With GGA-PBEsol, we obtain for As substituting for Te in Hg4S2SeTe (space group I-42m) (on 1 of 4 sublattice sites) a ΔE_sub of 0.9 eV.
With GGA-PBEsol, we obtain for Sr substituting for Y (next to 1 Ni and 6 Pt) in Y3Pt2Ni (space group P21/m) (1 in 12) an electronic density of states near the Fermi level (within about 0.4 eV) of 0.624 states/eV per atom.
With r²SCAN, we obtain for MgCu5 (space group P6/mmm) a lattice parameter along the a axis of 4.812 angstrom and a unit-cell parameter c of 4.059 angstrom.
With HISS, we obtain for the (100) surface plane of CuBiO3 (space group Pnma) (slab thickness = 9.9 Å) a WF of 5.8 eV.
With GGA-PBEsol, we obtain for TiIrGe (space group Pnma) a cell volume per atom of 15 A^3/atom.
Calculations on Ni substituting for Ir in Ir2Co3 (space group I4/mmm) (on 1 of 10 sublattice sites) with GGA-PBEsol yield a lattice parameter along the a axis of 2.612 angstrom, a unit-cell parameter c of 17.36 angstrom, an average distance from the impurity site to the 12 nearest atoms of 2.600 angstrom and a relative change in volume per atom of -1.339 %.
Calculations on Mn substituting for Mg in Mg3Ru3Ga2B (space group P31m) (on 1 of 9 sublattice sites) with r²SCAN yield an electronic density of states near the Fermi level (within about 0.4 eV) of 0.491 states/eV per atom, a spin polarization ratio near the Fermi energy of 5.36 %, a total spin magnetic moment of the cell of 3.98 μB and a largest local magnetic moment (spin contribution) of 3.619 μB.
With HSE, we obtain for RbNaHgF6 (space group P312) (remark: doubtful: the cell's symmetry or starting geometry may have kept it from a lower structure) an electronic density of states near the Fermi level (within about 0.2 eV) of 1.177 states/eV per atom.
With GGA-PBEsol, we obtain for the (010) surface plane of strontium metavanadate (SrV2O6) (space group C2/m) (slab thickness = 7.3 Å) a specific surface energy of 0.5 J/m2.
Calculations on the (100) surface plane of PdGa3 (space group Cmcm) (slab thickness = 6.8 Å) with r²SCAN+SOC yield a WF of 4.2 eV.
With r²SCAN, we obtain for the (110) surface of CoNi2Cu (space group P4/mmm) (5.2 Å film) a magnetic moment of 0.8 Bohr magnetons per atom.
With GGA-PBEsol, we obtain for a (11-20) film of YTlGeBr6 (about 14 Å thick (on the ordered crystal's own axes), with I for the outermost Br) a mean NN distance of 2.763 angstrom, a height difference Δz between the highest and lowest atoms of 13.95 angstrom and a shortest interatomic distance between a substituted site and the remainder of the film of 2.704 angstrom.
With HSE, we obtain for Br substituting for Te in Cs2PdSeTe (space group Cm) (on 1 of 7 sublattice sites) a calculated maximum gap around the Fermi energy of 0.992 eV, a calculated HOMO-LUMO gap of 0.992 eV, a total spin magnetic moment of the cell of 1 μB and a largest local magnetic moment (spin contribution) of 0.499 μB.
With rev-vdW-DF2, we obtain for the (11-20) surface plane of MgCu2Se2 (space group R-3m) (slab thickness = 11.7 Å) (remark: doubtful: it includes the strain energy of another functional's geometry) a specific surface energy of 0.6 J/m2.
With r²SCAN, we obtain for a neutral Pd vacancy (8-fold site) in Sr2Pd3InSn4 (space group P-4m2) (30-atom cell) an average outward displacement of the defect's nearest neighbors of 0.070 angstrom and a largest atomic shift in the host crystal of 0.182 angstrom.
With GGA-PBEsol, we obtain for Mg5Ni3O8 (space group R-3m) (remark: doubtful: two programs disagree under PBEsol) a calculated maximum gap around the Fermi energy of 1.021 eV and a calculated HOMO-LUMO gap of 1.021 eV.
Calculations on the (100) surface of YScInN3 (space group P4/nmm) (6.6 Å film) with r²SCAN yield an ionisation energy of 3.9 eV.
Calculations on the (11-20) surface of Rb4PtAs2 (space group R-3m) (11.6 Å film) with GGA-PBEsol yield a specific surface energy of 0.3 J/m2.
With PET-MAD-S 1.6 (machine-learned potential), we obtain for Zr3Pt2AuAl3 (space group P-62m) (remark: doubtful: it relaxed to a cell whose proportions differ from the given one's by over 8%) an elastic constant C44 of 90.58 GPa, an isotropic Poisson ratio (VRH) of 0.344, a polycrystalline longitudinal sound velocity of 4.752 km/s, a v_t (polycrystal) of 2.317 km/s and a Θ_D (elastic) of 295.5 K.
With GGA-PBEsol, we obtain for a neutral Ga vacancy in Hf5Ga2N3 (space group R-3m) (40-atom cell, from the pure elements) a formation enthalpy of 3.1 eV.
With DFT-LDA, we obtain for the (11-20) surface plane of BeZn4S3Te2 (space group R3m) (slab thickness = 5.9 Å) an electron affinity (EA) of 4.1 eV.
Calculations on a neutral Pt-on-Se antisite (next to 3 Pt) in SnPt2S2Se4 (space group C2/m) (27-atom cell) with rVV10 (remark: doubtful: the average over energy may be far from the value at the Fermi level itself, and can even change the other way) yield an electronic density of states near the Fermi level (within about 0.4 eV) of 0.135 states/eV per atom.
Calculations on the (110) surface plane of Y4ScCu5 (space group P4/mmm) (slab thickness = 9.6 Å) with HSE12s yield an electronic density of states near the Fermi level (within about 0.2 eV) of 0.782 states/eV per atom.
Calculations on the (110) surface plane of MgRuIrSn (space group F-43m) (slab thickness = 6.7 Å) with r²SCAN yield a WF of 4.5 eV.